Calculated properties

Calculations on a (11-20)-oriented surface of SrPdP (space group P6_3/mmc) (film thickness 4.1 Å) with TM (remark: doubtful: it includes the strain energy of another functional's geometry) yield an E_surf of 1.2 J m-2.

Calculations on a (001)-oriented surface of PdNiSn (space group P2_1/m) (film thickness 12.4 Å) with PET-OMat-S (machine-learned potential) yield an E_surf of 0.7 J m-2.

With MS-B86bl, we obtain for the (100) surface of Cs2PbF2Cl2 (space group I4/mmm) (12.2 Å film) (remark: doubtful: it includes the strain energy of another functional's geometry) an E_surf of 0.1 J m-2.

With MS-PBEl, we obtain for a (110)-oriented surface of NbRh2Al3 (space group P4/mmm) (film thickness 8.3 Å) (remark: doubtful: it includes the strain energy of another functional's geometry) an E_surf of 2.1 J m-2.